Computed values

| Crystal | System | Functional | Remark | log10 of the relative uptake rate on Ru(0001) versus HfO2 at 150 °C | log10 of the relative uptake rate on Ru(0001) versus HfO2 at 250 °C |
|---|---|---|---|---|---|
| Ru(0001) (clean) vs. a-HfO2 (6.7 OH nm⁻²) | initial uptake of tetrakis(dimethylamido)hafnium after the inhibitor C6H6 (100 Pa; a full layer wherever it stays), precursor pressure at the surface 10 Pa | transition-state theory on r2SCAN+rVV10 (no better than guessing on published processes) | this method missed its lab check on sticking probabilities; first steps on ideal surfaces, not a film's selectivity; one patch of a glass that a learned potential made; this approach missed its lab check on selectivity; uptake on Ru(0001) is rough | -20.7 | -18.8 |